Simulation summary

W vacancy (V_W) close to the interface between amorphous HfO₂ and the underlying monolayer WSe₂, in monolayer WSe₂, 3.2 Å from interface 1, coordinated by 6 Se | HSE06+D3(BJ) (remark: one site in one model; a metastable level; the carrier is trapped on other atoms nearby; not converged with the cell's size; a broken-symmetry spin state; this method missed its lab check) | transition level above valence band of monolayer WSe2 (-3/-4): 0.90 eV | transition level below conduction band of monolayer WSe2 (-3/-4): 0.85 eV | transition level above valence band of amorphous HfO2 (-3/-4): 3.25 eV | transition level below conduction band of amorphous HfO2 (-3/-4): 2.30 eV
a W vacancy near the interface of amorphous Al2O3 on monolayer WSe2, 3.2 Å into the monolayer WSe2 from interface 2, at a site bonded to 6 Se | TASK (remark: one site in one model; one charge is only metastable; the same calculation in HSE06 missed its lab check) | transition level above valence band of monolayer WSe2 (+1/0): -0.54 eV